rev-vdW-DF2 run on SiH₄* → SiH₃* + H* on Mo(110) precovered with 7.1 F/nm², 1.12 nm² surface supercell (remark: this method missed its lab check on clean surfaces' barriers; the layer rearranges into a higher form than its reference, and a lower one may exist; an adsorbed state may be short-lived) finished: reverse activation energy relative to the separately adsorbed products = 0.25 eV
RPBE//rev-vdW-DF2 run on bond cleavage in MoF₆* forming MoF₅* + F* on Si-terminated tetragonal MoSi₂(112) after preadsorption of 9.7 F atoms nm⁻², 1.24 nm² surface supercell (remark: the surface itself rearranges; the layer rearranges into a higher form than its reference, and a lower one may exist; an adsorbed state may be short-lived; it may split as it lands; the barrier may be too high, as the path starts above the reactants' lowest state; may include a further rebuilding of the surface; the top lies below the separated reactants or products) finished: reverse activation energy relative to the separately adsorbed products = -0.83 eV
RPBE//rev-vdW-DF2 run on reaction HCOOH* → HCO* + OH* on Ru(0001) precovered with 1.9 (EtCp) per nm², 1.59 nm² surface supercell (remark: an adsorbed state may be short-lived) finished: reverse activation energy relative to the separately adsorbed products = 0.30 eV
RPBE//rev-vdW-DF2 run on CO₂* → CO* + O* on Ir(111) precovered with 3.9 C/nm², 1.03 nm² surface supercell (remark: the search may have missed a lower arrangement of the layer) finished: reverse activation energy relative to the separately adsorbed products = 1.21 eV, apparent activation energy relative to the gas-phase reactant = 1.61 eV, difference in gas-referenced transition-state energy between the covered and clean surfaces (covered − clean) = 0.52 eV
RPBE//rev-vdW-DF2 run on the reaction HCOOH* → COOH* + H* on Rh(111) precovered with 9.9 CO per nm², 1.01 nm² cell finished: reverse activation energy relative to the separately adsorbed products = 0.73 eV, apparent activation energy relative to the gas-phase reactant = 1.66 eV